{"compound": "ordered GaTe0.5Se0.5", "space_group": "R3m", "system": "2D sheet, 1-layer slab", "method": "HSE06", "remark": "doubtful", "ionization potential [eV]": 5.51}
{"compound": "InAl2NP2", "space_group": "P3m1", "system": "(11-20) surface, 7.5 Å film", "method": "PBEsol+D3(BJ)", "ionization potential [eV]": 5.32}
{"compound": "Sb4SeTe5", "space_group": "C2/m", "system": "(010) surface, 8.5 Å film", "method": "PBE", "ionization potential [eV]": 4.53}
{"compound": "ZrSn3Se8", "space_group": "P-3m1", "system": "2D sheet, 1-layer slab", "method": "r²SCAN+D3(BJ)", "ionization potential [eV]": 6.36}
{"compound": "TiSiC2", "space_group": "P3m1", "system": "(11-20) face, 8.0 Å slab", "method": "WC", "ionization potential [eV]": 4.24}
{"compound": "CdCl2", "space_group": "R-3m", "system": "sheet, 3 layers", "method": "PBE+D3(BJ)", "ionization potential [eV]": 7.96}
{"compound": "Al4P2AsSb", "space_group": "Cm", "system": "(0 1 0) face, 8.1 Å slab", "method": "r²SCAN+rVV10", "ionization potential [eV]": 5.62}
{"compound": "ordered Ge0.25Si0.75", "space_group": "Pmn2_1", "system": "(1 0 0) face, d_slab = 3.9 Å, hydrogen termination", "method": "HSE06@PBE", "ionization potential [eV]": 5.44}
{"compound": "α-cristobalite-like CO2", "system": "(0 0 1) face, 4.2 Å slab", "method": "PBE+D4", "ionization potential [eV]": 9.22}
{"compound": "pyrite-type SnO2", "space_group": "Pa-3", "system": "(001) surface, 7.7 Å film", "method": "PBE", "ionization potential [eV]": 7.41, "measured": "SnO2 (P42/mnm): ionisation energy 7.9 eV (valence band maximum relative to vacuum)"}
{"compound": "ordered Sn0.25Ge0.75Te", "space_group": "Cm", "system": "(0 1 0) face, 10.6 Å slab", "method": "HSE06", "ionization potential [eV]": 4.81}
{"compound": "CsAlBr4", "space_group": "Pnma", "system": "(0 0 1) face, 5.1 Å slab", "method": "PBE", "ionization potential [eV]": 6.75}